Computed values

Within HSE06 ΔSCF on r²SCAN+rVV10 geometries, a C atom (in C12H14O3Y; bonded to 3 C and Y; C-C 1.41 to 1.50 Å, C-Y 2.69 Å) of the adsorbed product of the step O-Y(MeCp)2* + O3 → O-Y(MeCp)(MeCpO3)* (earlier: Y(MeCp)3 binds at O-H and loses MeCp as MeCpH) on α-cristobalite SiO2 (101) with silanol number αOH = 4.9 nm⁻² (single silanols) (coverage = 0.61/nm2) (remark: not checked against measurements; the product may have lower forms) is found to have a core-level C 1s binding-energy shift (relative to C bonded to 3 C and Y in gaseous Y(MeCp)3) of -0.15 eV.
Within HSE06 ΔSCF on r²SCAN+rVV10 geometries, a C atom (bonded to 3 H and C; one of 2 alike) of intact adsorbed Ru(EtCp)2 on bare (001) surface of monoclinic HfO2 (coverage = 0.95/nm2) (remark: not checked against measurements; the surface is metastable, as it has a lower form; partly dissociated, with a bond stretched by over 18%; a bond of the surface opens) is found to have a core-level C 1s binding-energy shift (relative to C bonded to 3 H and C in gaseous Ru(EtCp)2) of -0.03 eV.
A C atom (in a molecule with no bond to the surface; bonded to 4 C) of intact adsorbed tBuCOOH on (0001)-oriented α-Al2O3 with its surface hydroxylated to 15.3 bridging OH per nm² (coverage = 0.73/nm2) was studied in HSE06 ΔSCF on r²SCAN+rVV10 geometries (remark: not checked against measurements), where its core-level C 1s binding-energy shift (relative to C bonded to 4 C in gaseous tBuCOOH) equals -1.11 eV.
A C atom (in CH3O3S; bonded to 3 H and S) of the adsorbed product of the step OH* + MeSO3H → O3SMe* + H2O on TiO2(001) (anatase, hydroxylated, terminal OH at 4.7 nm⁻²) (coverage = 0.78/nm2) was studied in r²SCAN ΔSCF on r²SCAN+rVV10 geometries (remark: not checked against measurements; the real surface's full reconstruction is left out; the product may have lower forms), where its C 1s CLS (ref.: C bonded to 3 H and S in MeSO3H gas) equals -0.97 eV, its initial-state part of the C 1s shift (relative to C bonded to 3 H and S in gaseous MeSO3H) equals 0.31 eV and its final-state (screening) part of the C 1s shift (relative to C bonded to 3 H and S in gaseous MeSO3H) equals -1.28 eV.
Within r²SCAN ΔSCF on r²SCAN+rVV10 geometries, a C atom (bonded to H, O and 2 C; one of 4 alike) of intact adsorbed Ti(OiPr)4 on β-Si3N4(0001) (6.0 NH2/nm², 6.0 NH/nm²) (coverage = 0.67/nm2) (remark: not checked against measurements) is found to have a core-level C 1s binding-energy shift (relative to C bonded to H, O and 2 C in gaseous Ti(OiPr)4) of -1.33 eV and an initial-state part of the C 1s shift (relative to C bonded to H, O and 2 C in gaseous Ti(OiPr)4) of -0.49 eV.
A C atom (bonded to 3 H and C; one of 4 alike) of intact adsorbed Zr(NEtMe)4 on TaN(100) (cubic, clean, distorted) (coverage = 0.65/nm2) was studied in RPBE ΔSCF on r²SCAN+rVV10 geometries (remark: not checked against measurements; the thin slab distorts; the surface is metastable, as it has a lower form; the slab is probably too thin, so it may be 0.4 eV off; the hole is probably overscreened in this small cell; a charge-transfer final state, so the main line may lie higher), where its core-level C 1s binding-energy shift (relative to C bonded to 3 H and C in gaseous Zr(NEtMe)4, after adding the adsorbate-free surface's work function) equals -0.60 eV.
A C atom (bonded to 3 Si at 1.84 to 1.85 Å; 2.3 Å from the defect's centre; 2.2 Å into the 4H-SiC from the interface) at a Si vacancy with added 2 H (charge -1; spin moment 1 μB; 2.1 Å into the 4H-SiC from the interface) in a stack of SiO2 film on (11-20)-oriented 4H-SiC was studied in PBEsol ΔSCF on HSE06 geometries (remark: atoms' shifts narrowly missed their lab check; one small model of the interface; the mean of any spin-split line; includes a move of the unpaired electrons, which photoemission may not show), where its C 1s core-level shift relative to the same atom in the defect-free structure equals -1.62 eV.
A C atom (in C5H7O2; bonded to 3 H and C; one of 2 alike) of reacted acetylacetone (enol) (split into C5H7O2 (on In) and H (on O)) on fluorinated (111)-oriented bixbyite In2O3 surface with 3.4 μ-F per nm² (coverage = 0.56/nm2) was studied in PBEsol ΔSCF on r²SCAN+rVV10 geometries (remark: not checked against measurements; other products may be lower), where its C 1s core-level shift relative to C bonded to 3 H and C in gas-phase Hacac, averaged over 2 such atoms equals -0.86 eV.
A nearest-neighbor Ti_Hf–C_O pair in ordered Hf0.5Zr0.5O2 (space group Pc) (polar orthorhombic phase, Hf and Zr in alternate (001) planes, charge +2, on the O site with 2 Hf at 2.04 to 2.13 Å and 1 Zr at 2.17 Å, atom: C with 2 O at 1.46 to 1.48 Å, 1 Ti at 1.98 Å and 1 Hf at 2.32 Å, part of the defect) was studied in r²SCAN ΔSCF (remark: such values missed their lab check), where its C 1s core-level binding energy shift relative to substitutional C on the O site in charge state -2 equals 5.58 eV, its C 1s initial-state CLS vs. C_O (q = -2) equals 5.04 eV and its final-state screening term in ΔEB(C 1s) relative to C_O(q = -2) equals 0.54 eV.
A C atom (bonded to H, 2 C and Ru, and to Mo of the surface; C-C 1.43 to 1.50 Å, C-Ru 2.25 Å, C-surface Mo 2.55 Å) of intact adsorbed (benzene)(1,3-cyclohexadiene)ruthenium on Mo(110) (clean surface) (coverage = 0.89/nm2) was studied in PBEsol ΔSCF on r²SCAN+rVV10 geometries (remark: not checked against measurements; partly dissociated, with a bond stretched by over 18%), where its core-level C 1s binding-energy shift (relative to C bonded to H, 2 C and Ru in gaseous Ru(C6H6)(chd), a mean over 6 such atoms, after adding the adsorbate-free surface's work function) equals -1.14 eV.
Within PBEsol ΔSCF on r²SCAN geometries, a nearest-neighbor Sr_Zr–C_O pair in monoclinic zirconium(IV) oxide (charge 0, on the O site with 3 Zr at 2.05 to 2.16 Å, atom: C with 2 O at 1.46 to 1.57 Å, 3 Zr at 2.18 to 2.45 Å and 1 Sr at 2.76 Å, part of the defect) (remark: such values missed their lab check; less sure, as charge may have moved towards the hole) is found to have a ΔEB(C 1s) relative to C_i (q = +4) of -5.79 eV.
A C atom (bonded to H and 2 C, and to Ru of the surface; C-C 1.44 to 1.45 Å, C-surface Ru 2.42 Å) of intact adsorbed Mo(C6H6)2 on bare Ru(0001) (coverage 0.99 per nm²) was studied in PBEsol ΔSCF on r²SCAN+rVV10 geometries (remark: not checked against measurements; partly dissociated, with a bond stretched by over 18%; at best metastable, as a reacted form is lower), where its core-level C 1s binding-energy shift (relative to C bonded to H, 2 C and Mo in gaseous Mo(C6H6)2, after adding the adsorbate-free surface's work function) equals -0.29 eV.